Simulation summary

At the SCAN level, Lu$_{3}$InC (space group Pm$\bar{3}$m, No. 221) shows a density of states within about 0.2 eV of the Fermi energy of 0.106 states/eV per atom. According to LDA+SOC, β-tungsten monoboride has a density of states within about 0.2 eV of the Fermi energy of 0.410 states/eV per atom and a mean magnitude of the group velocity on the Fermi surface of 6.225 10⁵ m/s. According to PBEsol, ScPd$_{3}$B (space group Pm$\bar{3}$m, No. 221) has a density of states within about 0.2 eV of the Fermi energy of 0.739 states/eV per atom, a G$_{VRH}$ of 21.85 GPa, a VRH-averaged elastic modulus E of 62.88 GPa, an elastic constant C$_{11}$ of 282.4 GPa, an elastic constant C$_{12}$ of 117.5 GPa and an elastic constant C$_{44}$ of 4.86 GPa. At the BEEF-vdW level, Ti7Te (space group Fm-3m) (at 6 GPa) shows a density of states within about 0.2 eV of the Fermi energy of 1.324 states/eV per atom. Measurements on FePd3 (Pm-3m) find an ordered moment of 2.7 μB (Cu3Au type, for Fe). According to LAK, L12 FePd$_{3}$ has a density of states within about 0.2 eV of the Fermi energy of 0.524 states/eV per atom, a mean magnitude of the group velocity on the Fermi surface of 4.210 10⁵ m/s, a near-E$_{F}$ spin polarization of -52.89 % and a highest spin magnetic moment among all atomic sites of 3.592 μB. At the rev-vdW-DF2 level, NbBSe (space group R$\bar{3}$m, No. 166) shows a density of states within about 0.2 eV of the Fermi energy of 0.243 states/eV per atom. At the AM05+SOC level, Hf3Pt2NiAl3 (space group P-62m) (+2.4% uniaxial strain along [0001], other dimensions held) shows a density of states within about 0.2 eV of the Fermi energy of 0.369 states/eV per atom. At the HSE06 level, CoPtGeSi3 (space group R3m) shows a density of states within about 0.2 eV of the Fermi energy of 0.154 states/eV per atom, a G$_{VRH}$ of 46.48 GPa, a VRH-averaged elastic modulus E of 127.7 GPa, an elastic constant C$_{11}$ of 241.0 GPa, an elastic constant C$_{12}$ of 112.0 GPa and an elastic constant C$_{13}$ of 151.6 GPa. According to OFR2, CaRh$_{3}$Ge$_{2}$ (space group P6/mmm, No. 191) (-1% axial strain in the [0001] direction) (remark: doubtful: the k-mesh, or the interpolation on it, may be too coarse) has a density of states within about 0.2 eV of the Fermi energy of 0.313 states/eV per atom. According to r2SCAN, HgGaTe$_{2}$ (space group I4/mcm, No. 140) has a density of states within about 0.2 eV of the Fermi energy of 0.461 states/eV per atom. According to AM05, Ta$_{2}$CrZn (space group P4/mmm, No. 123) has a density of states within about 0.2 eV of the Fermi energy of 0.447 states/eV per atom and a mean magnitude of the group velocity on the Fermi surface of 2.824 10⁵ m/s. At the PBEsol level, Pb2CdSSe2 (space group I4mm) (-1.6% biaxial strain in the (001) plane) shows a density of states within about 0.2 eV of the Fermi energy of 0.066 states/eV per atom, a strain energy of 6.137 meV/atom and a mean biaxial stress (tension positive) of -2.353 GPa. According to rev-vdW-DF2, TaNbFe (space group Fmmm, No. 69) has a density of states within about 0.2 eV of the Fermi energy of 1.068 states/eV per atom. According to LDA, Nb$_{2}$AgO$_{6}$ (space group P$\bar{1}$, No. 2) (remark: doubtful: a missing or small moment may come from starting with too little spin, or none) has a density of states within about 0.2 eV of the Fermi energy of 0.285 states/eV per atom. At the OFR2 level, niobium monosulfide (space group P$\bar{6}$m2, No. 187) shows a density of states within about 0.2 eV of the Fermi energy of 0.625 states/eV per atom and a mean magnitude of the group velocity on the Fermi surface of 5.560 10⁵ m/s. According to PBEsol, Mg$_{4}$La$_{2}$PtCd (space group Amm2, No. 38) has a density of states within about 0.2 eV of the Fermi energy of 0.641 states/eV per atom, a G$_{VRH}$ of 24.19 GPa, a VRH-averaged elastic modulus E of 62.99 GPa, a polycrystalline Poisson's ratio ν (Hill average) of 0.302, a v$_{L}$ (polycrystal) of 3.821 km s⁻¹ and a transverse sound velocity v$_{t}$ of the polycrystalline aggregate of 2.035 km s⁻¹.